Calculated properties

According to rev-vdW-DF2//r2SCAN+rVV10, the reaction F* + H* → HF(g) (recombinative desorption) at two bonded surface atoms (Ge-F and Ge-H) on otherwise H-covered Si(110) (1.25 nm² cell) (remark: r2SCAN+rVV10 missed its lab check on barriers) has a ΔE‡ of 1.92 eV and a reverse activation barrier measured from the adsorbed final state of 0.54 eV.
According to r2SCAN molecular dynamics, one impact of a neutral 25 eV He atom on adsorbate-free buckled-dimer Si(100)-p(2×2) surface (incidence along the surface normal, impact parameter 1.79 Å with respect to first-layer Si and 0.84 Å with respect to Si at 1.4 Å depth, surface temperature 0 K, depth counted downward from the top host atom) (remark: one trajectory, not a mean) has a total kinetic energy of the slab atoms after 453.6 fs of 5.28 eV.
According to rev-vdW-DF2//r2SCAN+rVV10, the reaction O-H* + Hf(MeCp)2Me(OMe) → O-Hf(MeCp)2(OMe)* + CH4 (Hf(MeCp)2Me(OMe) = methoxo(methyl)bis(methylcyclopentadienyl)hafnium) at a full inhibitor layer of trimethoxy(propyl)silane (bound by Si(nPr)(OMe)3 + H* → SiC5H13O2* + CH4O; 2.8 per nm²), less one molecule per cell, on non-crystalline SiO2 with 4.1 surface OH groups per square nanometer (in-plane cell area 1.45 nm²) (remark: not checked against measurements; a spectator ligand has slipped on or left its metal; one patch of a glass that a learned potential made; the slab has a lower form) has a ΔE_rxn (separated reactants → adsorbed products) of -1.23 eV.
According to optB88-vdW//rev-vdW-DF2, the reaction 2/3 Ru3(CO)12(g) + 9 SiH2Cl2(g) → Ru2Si3(s) + 6 SiHCl3(g) + 8 CO(g) + 6 H2(g) (remark: this method missed its lab check, putting depositions too far uphill) has a ΔE_rxn (electronic) of 3.07 eV, a thermodynamic driving force as ΔG of reaction at 200 °C, each gas at 1 bar of -3.74 eV, a thermodynamic driving force as ΔG of reaction at 300 °C, each gas at 1 bar of -5.00 eV and a thermodynamic driving force as ΔG of reaction at 400 °C, each gas at 1 bar of -6.27 eV.
At the vdW-DF2 level, SiMe3(NMe2) adsorbed on Ru(0001), with a quarter layer of O in hcp hollows (2×2) (non-dissociative adsorption, θ = 0.99 nm⁻²) (remark: not checked against measurements) shows an adsorption energy, defined as E(adsorbate/surface) − E(surface) − E(free adsorbate) of -0.75 eV.
At the HSE06 on r2SCAN geometries level, an O atom (bonded to 1 In and 2 Ga at 1.83 to 2.13 Å) in amorphous InGaZnO4 (defect-free, quenched sample 7) (remark: such values missed their lab check; a learned potential made the glass) shows a ¹⁷O quadrupolar coupling constant C_Q of 5.41 MHz.
At the r2SCAN+rVV10 level, a surface Zn atom (bonded to 3 O, and to Cl of the adsorbate; 1.4 Å below the adsorbate-free surface's top heavy atom) beside intact adsorbed MoO2Cl2 on (0001)-oriented wurtzite-phase ZnO, surface-hydroxylated to 5.6 bridging OH groups/nm² (coverage = 0.92/nm2) (remark: the slab has an unscreened polarization field; partly dissociated, with a bond stretched by over 18%; a bond of the surface opens) shows a shortest Zn–O bond length of 1.95 Å, a maximum Zn–O bond length of 1.96 Å and a Zn–Cl(ads) bond length of 2.42 Å.
At the B2GP-PLYP-D3(BJ)//ωB97X-D3(BJ) level, the gas-phase dissociation AlH(OMe)2 → AlH(OMe) + OCH3 (remark: not checked against measurements) shows a bond dissociation energy (BDE) at 0 K of 4.94 eV.
At the LAK + Boltzmann transport with a constant relaxation time level, Zr2CS MAX phase (r²SCAN geometry) (remark: the same calculation in r2SCAN missed its lab check on Hall coefficients for a constant mean free path; so anisotropic that a polycrystal's value can lie far from the mean) shows an ordinary Hall coefficient for B ∥ a and ωcτ ≪ 1 at 295 K (RH < 0 for electrons) of -21.5 ×10⁻¹⁰ m³/C, an ordinary part of the weak-field Hall coefficient at 295 K for H//c (RH < 0 if electron-like) of -8.64 ×10⁻¹⁰ m³/C and an ordinary Hall coefficient R0 in the weak-field limit at 295 K, averaged over directions (negative for electron-like carriers) of -17.2 ×10⁻¹⁰ m³/C.
According to rev-vdW-DF2, iPrOH adsorbed on bare NiSi(010), in the setting Pnma, whose b is the shortest axis (non-dissociative adsorption, θ = 0.89 nm⁻²) (remark: not checked against measurements; the thin slab distorts; the surface is metastable, as it has a lower form) has an adsorption energy, defined as E(adsorbate/surface) − E(surface) − E(free adsorbate) of -1.06 eV.
At the r²SCAN level, an O atom (bonded to 3 In and 1 Ga; 2.75 Å from the defect) at an O vacancy holding two H (charge 0; as two H on metals; the missing O was bonded to 1 In and 2 Zn; nearest metals Zn at 2.2 Å, In at 2.2 Å, Zn at 2.4 Å, In at 2.9 Å and Zn at 3.2 Å) in In-Ga-Zn oxide (amorphous, 2:1:3 metal atomic ratio) (remark: such values missed their lab check; a learned potential made the glass; the sign means little, as η is near 1) shows a ¹⁷O quadrupolar coupling constant C_Q of -2.98 MHz and an electric-field-gradient (EFG) asymmetry η of 0.97.
At the r2SCAN+rVV10 level, the reaction [C5H7O2]* + Ru(EtCp)2 → EtCp* + [C5H7O2]Ru(EtCp) (Ru(EtCp)2 = bis(ethylcyclopentadienyl)ruthenium) at a full inhibitor layer of acetylacetone (enol) (bound by Hacac + NH2* → C5H7O2* + NH3; 3.4 per nm²) on amorphous Si3N4 with 4.3 NH2 and 4.3 NH per 100 Å² of surface (in-plane cell area 1.16 nm²) (remark: not checked against measurements; from a constrained structure, not a true saddle; its edge-sharing tetrahedra may be unusually reactive; one patch of a glass that a learned potential made; the slab has a lower form) shows an energy of the transition state with respect to the separated reactants of 6.99 eV and a ΔE‡ (from the adsorbed state) of 7.75 eV.